Calculated properties

Within PBEsol, a neutral Si-on-Cu antisite (site 2 of 3) in Sr2NiCu3Si2 in P3m1 (32-atom cell, from the pure elements) is found to have an E_f of -0.39 eV.
The Fe_P^0 defect in hexagonal W2Fe3P in P6_3/mmc, #194 (36-atom cell, chemical potentials of the pure elements) was studied in PET-OMat-S (machine-learned potential), where its E_f equals 1.63 eV.
A neutral H interstitial in La3IrAu in Cmcm (30-atom cell, from the pure elements) was studied in LDA (remark: doubtful: it includes the strain energy of another functional's geometry), where its E_f equals -0.93 eV.
Within r²SCAN+SOC, a neutral In interstitial in Au12In3Bi in Amm2 (32-atom cell, from the pure elements) (remark: doubtful: it includes the strain energy of another functional's geometry) is found to have an E_f of 1.05 eV.
Within SOGGA, a neutral Ge-on-Sn antisite (next to 4 Ge) in Sn2Si5C2Ge5 in P1 (28-atom cell, from the pure elements) (remark: doubtful: it includes the strain energy of another functional's geometry) is found to have an E_f of -0.39 eV.
Within HSE06, the H_i^0 defect in tetragonal Ca2PdIn in P4/mmm, #123 (32-atom cell, chemical potentials of the pure elements) (remark: doubtful: it includes the strain energy of another functional's geometry) is found to have an E_f of -0.35 eV.
Within PBEsol, a neutral Ga vacancy (4-fold site) in Ca2Pd4Ga3Sn in P-4m2 (30-atom cell, from the pure elements) is found to have an E_f of 1.46 eV.
Within MACE-MPA-0 (machine-learned potential), the Sb_Ga^0 defect (site 6 of 7) in monoclinic Ga7As2Sb5 in Cm, #8 (42-atom cell, chemical potentials of the pure elements) is found to have an E_f of 0.98 eV.
Within r²SCAN, the Cd_i^0 defect in tetragonal CdZn3S2Se2 in P-4m2, #115 (32-atom cell, chemical potentials of the pure elements) is found to have an E_f of 3.44 eV.
Within r²SCAN, the P_As^0 defect in orthorhombic InB3P2As2 in Amm2, #38 (72-atom cell, chemical potentials of the pure elements) is found to have an E_f of -0.48 eV.
Within HSE06, the V_Hf^0 defect (site 1 of 6) in monoclinic Hf6TiC5N2 in Cm, #8 (42-atom cell, chemical potentials of the pure elements) (remark: doubtful: it includes the strain energy of another functional's geometry) is found to have an E_f of 8.12 eV.
The V_Pd^0 defect (4-fold site) in tetragonal La2Pd3AgP4 in P-4m2, #115 (40-atom cell, chemical potentials of the pure elements) was studied in optB88-vdW (remark: doubtful: it includes the strain energy of another functional's geometry), where its E_f equals 1.12 eV.
The Cu_i^0 defect in tetragonal Ca2PdH4 in I4/mmm, #139 (35-atom cell, chemical potentials of the pure elements) was studied in OFR2 (remark: doubtful: it includes the strain energy of another functional's geometry), where its E_f equals 1.06 eV.
Within PBEsol, the Ga_Ta^0 defect (3-fold site) in orthorhombic Ta5GaB2 in Fmmm, #69 (32-atom cell, chemical potentials of the pure elements) is found to have an E_f of 2.31 eV.
Within PBEsol, the V_Mg^0 defect in hexagonal Mg2RhAl3 in P6_3/mmc, #194 (36-atom cell, chemical potentials of the pure elements) is found to have an E_f of 1.77 eV.
Within rVV10, the Te_Pt^0 defect (next to 2 S and 4 Te) in triclinic Pt4S2Se3Te3 in P1, #1 (24-atom cell, chemical potentials of the pure elements) is found to have an E_f of 1.71 eV.
Within PBEsol, the V_Sc^0 defect (6-fold site) in hexagonal Sc3C2Sb in P6_3/mmc, #194 (36-atom cell, chemical potentials of the pure elements) is found to have an E_f of 8.44 eV.
The V_Pd^0 defect in trigonal ScPd2AgGa2 in P-3m1, #164 (36-atom cell, chemical potentials of the pure elements) was studied in HSE06 (remark: doubtful: it includes the strain energy of another functional's geometry), where its E_f equals 2.01 eV.
Within r²SCAN, the Cu_Mn^0 defect in tetragonal MnRh4CuGa2 in P4/mmm, #123 (32-atom cell, chemical potentials of the pure elements) (remark: not the ground state) is found to have an E_f of 1.05 eV.
The V_Co^0 defect (next to 11 Co and 1 Cu) in tetragonal Co8Cu in I4/mmm, #139 (in the copper-rich limit, using a cell of 27 atoms) was studied in r²SCAN, where its E_f equals 1.67 eV.
The V_O^0 defect (site 1 of 4) in orthorhombic HfTiGe2O8 in Imm2, #44 (24-atom cell, chemical potentials of the pure elements) was studied in MACE-MPA-0 (machine-learned potential), where its E_f equals 4.32 eV.
The V_Te^0 defect (site 3 of 5) in trigonal HfPd4Te5Se5 in P3m1, #156 (45-atom cell, chemical potentials of the pure elements) was studied in r²SCAN+rVV10, where its E_f equals 0.95 eV.
The V_Mg^0 defect in tetragonal MgHfAl2 in P4/mmm, #123 (32-atom cell, chemical potentials of the pure elements) was studied in HSE06 (remark: doubtful: it includes the strain energy of another functional's geometry), where its E_f equals 1.22 eV.
The Zn_i^0 defect in monoclinic Cd5Zn3Se8 in Cm, #8 (32-atom cell, chemical potentials of the pure elements) was studied in r²SCAN, where its E_f equals 1.96 eV.